{"formula": "intermetallic Co8In", "sg": "I4/mmm, no. 139", "xc": "MACE-MPA-0 (machine-learned potential)", "bulk modulus B [GPa]": 170}
{"formula": "intermetallic TiTa2Nb6", "sg": "C2/m, no. 12", "xc": "GGA-PBEsol", "bulk modulus B [GPa]": 179}
{"formula": "InPSeZn", "sg": "R3m, no. 160", "xc": "GGA-PBEsol", "bulk modulus B [GPa]": 65}
{"formula": "strontium calcium gallium germanide (Sr2CaGa2Ge2)", "sg": "Immm, no. 71", "xc": "PET-OMat-S (machine-learned potential)", "bulk modulus B [GPa]": 39}
{"formula": "strontium cobalt nickel phosphide (SrCoNiP2)", "sg": "I-4m2, no. 119", "xc": "MACE-MPA-0 (machine-learned potential)", "bulk modulus B [GPa]": 71}
{"formula": "intermetallic PdPt3In4", "sg": "Im-3m, no. 229", "xc": "HSE06", "bulk modulus B [GPa]": 152}
{"formula": "Al4SSeSi2", "sg": "I-4, no. 82", "xc": "GGA-PBEsol", "bulk modulus B [GPa]": 66}
{"formula": "CsHg2Se3TeTl", "sg": "P1, no. 1", "xc": "PET-MAD-S 1.6+D3(BJ) (machine-learned potential)", "bulk modulus B [GPa]": 15}
{"formula": "CrRuPt4", "sg": "Amm2", "xc": "PET-OMat-S (machine-learned potential)", "bulk modulus B [GPa]": 221}
{"formula": "intermetallic Zr8Bi", "sg": "I4/mmm, no. 139", "xc": "SevenNet-l3i5 (machine-learned potential)", "bulk modulus B [GPa]": 80}
{"formula": "Sr5Sb4O15", "sg": "P-3m1", "xc": "MACE-MPA-0 (machine-learned potential)", "bulk modulus B [GPa]": 103}
{"formula": "Br4I2Rb2Te", "sg": "I4/m, no. 87", "xc": "r²SCAN", "bulk modulus B [GPa]": 11}
{"formula": "intermetallic Hf4ZrFe5", "sg": "P4/mmm, no. 123", "xc": "MACE-MPA-0 (machine-learned potential)", "bulk modulus B [GPa]": 145}
{"formula": "intermetallic HfTiPdCu", "sg": "P4mm, no. 99", "xc": "PET-OMat-S (machine-learned potential)", "bulk modulus B [GPa]": 133}
{"formula": "CaNNiP", "sg": "P4/nmm, no. 129", "xc": "PET-OMat-S (machine-learned potential)", "bulk modulus B [GPa]": 123}
{"formula": "CSi5Sn2", "sg": "Cm, no. 8", "xc": "GGA-PBEsol", "bulk modulus B [GPa]": 89}